First-principles data

## C3NH5Br, sheet
TASK results
VBM depth below vacuum: 7.2 eV

## PtAg2Cu3 [R3m], (11-20) surface, 8.1 Å film
PET-OMat-S (machine-learned potential) results
E<sub>surf</sub>: 1.2 J m⁻²

## Sb<sub>6</sub>S<sub>2</sub>Te<sub>7</sub> [P-1, No. 2], neutral vacant antimony site (Va<sub>Sb</sub>) (next to 2 S and 4 Te), 30-atom cell, from the pure elements
PET-OMAD-S+D3(BJ) (machine-learned potential) results
energy of formation: 0.9 eV

## ScInAl<sub>6</sub>N<sub>8</sub> [P3m1, No. 156], neutral interstitial oxygen (O<sub>i</sub>), 48-atom cell, from the pure elements
SevenNet-0 (machine-learned potential) results
energy of formation: 0.3 eV

## CsHgFCl2 [P21/m], (010) surface, 6.7 Å film
HSE results
remark: doubtful: the cells may differ in a second way, such as a distortion that only some of them made, so their differences needn't come from the stated change
E<sub>vac</sub> − E<sub>CBM</sub>: 2.7 eV

## InAlTe<sub>3</sub>(010) surface [P2<sub>1</sub>/c, No. 14], 16.2 Å film
r²SCAN+rVV10 results
calculated band gap: 1.0 eV

## La4In2O [I4/mmm], (100) surface, 12.2 Å film
GGA-PBEsol results
WF: 2.7 eV

## Nb<sub>3</sub>GaC [Cmcm, No. 63], neutral vacant niobium site (Va<sub>Nb</sub>) (15-fold site), 30-atom cell
r²SCAN results
maximum host-atom displacement: 0.214 Å

## Mn<sub>2</sub>AlSi, film, in (100) orientation,, about 8 Å thick (on the ordered crystal's own axes), with In for the outermost Al
r²SCAN results
net magnetic moment μ: 1.4 μ_B/atom

## BaWN<sub>3</sub>(010) surface [C2/m, No. 12], 3.9 Å film
HSE results
E<sub>vac</sub> − E<sub>CBM</sub>: 1.6 eV

## YB6 [Pm-3m], In substituting for Y, 1 in 8
HSE results
substitution energy E<sub>sub</sub>: 4.1 eV

## LaPdGa5 [P4/mmm]
HSE results
D(E) averaged from about 0.4 eV below to about 0.4 eV above E<sub>F</sub>: 0.352 states/eV per atom